Simulation summary

[PBEsol] TiCo2Al (P4/mmm): atomic volume = 12.0 Å³/atom
[PET-OMat-S (machine-learned potential)] TaCo2 (Fd-3m) (remark: without LO-TO splitting): top zone-centre optical mode = 357 1/cm
[PBEsol] In2Al2PSb3 (R3m) (remark: doubtful: it includes the strain energy of another functional's geometry): formation energy from the elements = -0.10 eV atom⁻¹
[bond-order (force field)] Cd2SeTe (P3m1), +1.5% biaxial strain in the (0001) plane: E(ε) − E(0) = 3.680 meV atom⁻¹, average in-plane stress (tensile positive) = 1.235 GPa
[PBEsol] FeAlO3 (R32) (remark: not the ground state): net spin moment = 0.91 μ_B/atom [measured: FeAlO3 (orthorhombic, Pna21): saturation moment per atom 0.08 μB (powder, approximate, spontaneous magnetization per Fe)]
[PET-OMat-S (machine-learned potential)] SrAl2ZrO6 (R32): min. optical phonon freq. at Γ (imag. as negative) = -228.2 1/cm
[PET-OMat-S (machine-learned potential)] RuNiCu2 (Cm): min. optical phonon freq. at Γ (imag. as negative) = 104.8 1/cm
[PBEsol] cubic CaZrO3 (Pm-3m), at 2.5 GPa: G_Hill = 89.94 GPa, VRH-averaged elastic modulus E = 230.7 GPa, elastic tensor component C11 = 376.7 GPa, elastic tensor component C12 = 77.08 GPa, elastic tensor component C44 = 63.10 GPa, νH = 0.283 [measured: CaZrO3 (Pnma) at ambient pressure: Young's modulus 180 GPa (ceramic)]
[PBEsol] TaMoO4 (P21/c): mean bond length between the Mo site and its 6 nearest neighbours = 2.086 Å
[RPBE] Mg3ZnO4 (Imm2): hole conductivity effective mass (directional harmonic mean) = 2.013 m_0
[MACE-MPA-0 (machine-learned potential)] NaAg3Li4S4 (P-43m): atomic volume = 18.7 Å³/atom
[rev-vdW-DF2] Sn2Ge2SeTe3 (Pm), -1.5% uniaxial deformation along [100]: atomic volume = 28.8 Å³/atom